Calculated properties

According to PET-OMAD-S (machine-learned potential), F3 Li1 Na2 O3 W1 (space group R3, no. 146) has a mean atomic volume of 12.6 Å3/atom.